Computed values

We ran r2SCAN+rVV10//rev-vdW-DF2 on surface decomposition of SiClI* to SiI* + Cl* on the Si termination of NiSi2(111) (remark: the same calculation in rev-vdW-DF2 missed its lab check) and found that its activation energy from the adsorbed reactant is 0.22 eV. When the reaction Mo((CH3)3CNH2)((CH3)3CN)(NH2)* → Mo((CH3)3CN)(NH2)* + (CH3)3CNH2* on Mo/N-terminated β-Mo2N(001) is calculated with RPBE//rev-vdW-DF2 (remark: the saddle is mainly another motion than the bond's breaking), the activation energy from the adsorbed reactant is 0.46 eV. We ran r2SCAN+rVV10//rev-vdW-DF2 on Al(CH3)2Cl* dissociation to Al(CH3)Cl* + CH3* on the Al termination of θ-CuAl2(001) at a precoverage of 21.9 Cu atoms nm⁻² (A = 1.46 nm²) (remark: the same calculation in rev-vdW-DF2 missed its lab check on clean surfaces' barriers; the surface itself rearranges; the layer rearranges into a lower form than its reference; an adsorbed state may be short-lived; it may split as it lands; the layer has a lower arrangement that the search missed; the barrier may be too high, as the path starts above the reactants' lowest state; counts from the reactant's rearranged layer; the top may be too high, as its layer is in a higher form than the reactant's; the layer is metastable) and found that its activation energy from the adsorbed reactant is 0.57 eV. We ran r2SCAN+rVV10//rev-vdW-DF2 on the reaction CH2C(O)CHC* → CHC(O)CHC* + H* on Mo(110) (remark: the same calculation in rev-vdW-DF2 missed its lab check) and found that its activation energy from the adsorbed reactant is 0.86 eV. We ran RPBE//rev-vdW-DF2 on scission of surface-bound Ir(C2H5)(CO)3 into surface-bound Ir(CO)3 and C2H5 on Ir(111) (remark: a ligand is bound by another atom than usual; the barrier may be far too high, as the path may not begin at the reactant's lowest pose) and found that its activation energy from the adsorbed reactant is 1.50 eV. When the splitting of adsorbed Mo(OH) into adsorbed MoO and one hydrogen adatom on the silicon-terminated (10-11) plane of hexagonal MoSi2 is calculated with RPBE//rev-vdW-DF2, the activation energy from the adsorbed reactant is 1.01 eV. When side-chain bond scission in cyclo[C(C(C)(CH2))CCC(CH3)(O)CHCH]* to form cyclo[C(C(C)(CH))CCC(CH3)(O)CHCH]* and H* on Ru(10-11) is calculated with rev-vdW-DF2 (remark: this method missed its lab check), the activation energy from the adsorbed reactant is 0.75 eV. We ran rev-vdW-DF2 on the reaction CH3CHCH* → CH3CCH* + H* on Rh(211) (remark: this method missed its lab check) and found that its activation energy from the adsorbed reactant is 0.36 eV. We ran rev-vdW-DF2 on the reaction CHCHC* → CHCC* + H* on N-terminated ε-TaN(10-11) (remark: this method missed its lab check; a much lower path may exist) and found that its activation energy from the adsorbed reactant is 1.71 eV. We ran RPBE//rev-vdW-DF2 on decomposition of surface-bound CO to atomic C and O on the silicon-terminated (10-12) facet of NbSi2 and found that its activation energy from the adsorbed reactant is 1.43 eV and its transition-state energy referenced to the vapor-phase reactant is 0.41 eV. When Cl transfer from adsorbed CH3Cl to the Ni/Si-terminated NiSi(010) surface (unit cell with b < a < c) to give CH3* and Cl* is calculated with r2SCAN+rVV10//rev-vdW-DF2 (remark: the same calculation in rev-vdW-DF2 missed its lab check), the activation energy from the adsorbed reactant is 0.59 eV and the transition-state energy referenced to the vapor-phase reactant is 0.14 eV. When the reaction HCO* → CH* + O* on Cu(111) is calculated with RPBE//rev-vdW-DF2, the activation energy from the adsorbed reactant is 1.73 eV. We ran optB88-vdW//rev-vdW-DF2 on the reaction TaCp(CO)4* → Ta(CO)4* + (Cp)* on Al-terminated Al3Ta(110) (remark: the same calculation in rev-vdW-DF2 missed its lab check) and found that its activation energy from the adsorbed reactant is 0.64 eV and its transition-state energy referenced to the vapor-phase reactant is -0.25 eV. We ran RPBE//rev-vdW-DF2 on the reaction SiBr3N(CH3)2* → SiBr2N(CH3)2* + Br* on Si-terminated tetragonal WSi2(112) (remark: the reactant is unbound in this method, so this means little) and found that its activation energy from the adsorbed reactant is 0.65 eV. We ran rev-vdW-DF2 on the reaction CH* → C* + H* on Si/Ti-terminated C54-TiSi2(131) (axes a < b < c) (remark: this method missed its lab check) and found that its activation energy from the adsorbed reactant is 1.53 eV. We ran rev-vdW-DF2 on the reaction Ni(CH2CHCH2)(Cp)* → Ni(CH2CHCH2)* + (Cp)* on Ni(111) (remark: this method missed its lab check; the saddle is mainly another motion than the bond's breaking) and found that its activation energy from the adsorbed reactant is 0.47 eV and its transition-state energy referenced to the vapor-phase reactant is -0.61 eV.